Computed values

Task: estimate the PET-OMat-S (machine-learned potential) result for ordered CdTe₀.₂₅Se₀.₇₅ (P-43m).
Answer: energy of mixing from CdTe and CdSe in the F-43m structure 9.612 meV/atom